DFT results

When Si: the Si(001) surface with 1 Ge and 3 H added, structure e39394 is calculated with PBEsol, the energy relative to the initial configuration is -0.29 eV.